First-principles data

tetragonal MnZrGe (I4/mmm), (001) face, 13.5 Å film by hybrid DFT (HSE06) => work function 3.29 eV